Task: estimate the HSE result for AuS4Ti2 (#227).
Answer: largest absolute integrated magnetization in any Ti atomic sphere 0.72 μB

Task: estimate the HSE result for AgF6Na2Ni (#14).
Answer: largest absolute integrated magnetization in any Ni atomic sphere 1.71 μB and largest absolute integrated magnetization in any Ag atomic sphere 0.60 μB